## *BH$_{2}$OCH(CH$_{2}$N(CH$_{3}$)$_{2}$)(CH$_{3}$) → *BHOCH(CH$_{2}$N(CH$_{3}$)$_{2}$)(CH$_{3}$) + *H over Ni(111)
harmonic transition-state theory on optB88-vdW//rev-vdW-DF2 results
remark: the same calculation in rev-vdW-DF2 missed its lab check on barriers
log10 of the forward rate constant in s⁻¹ (200 °C): 13.0
log10 of the forward rate constant in s⁻¹ (300 °C): 13.1
log10 of the forward rate constant in s⁻¹ (400 °C): 13.1
log10 of the backward rate constant in s⁻¹ (300 °C, per site at unit coverages): 9.2
log10 of the reaction probability per collision from the gas (300 °C): 0.0

## 5-coordinated surface site of GaF$_{3}$ (01$\bar{1}$2), ligand transfer F* + SiHCl(CH3)2 → Cl* + SiHF(CH3)2, which hands Cl to a top Ga atom (originally bonded to 5 F), cell area 2.01 nm²
RPBE//r2SCAN+rVV10 results
remark: r2SCAN+rVV10 missed its lab check on barriers
activation barrier (from the adsorbed state): 0.53 eV
transition-state energy (relative to the separated reactants): 0.50 eV
reverse barrier (from the adsorbed products): 0.53 eV